tetragonal BeN4Si2Zn [I-4] by r²SCAN => refractive indices for light polarised (across c) 2.147, refractive indices for light polarised (along c) 2.145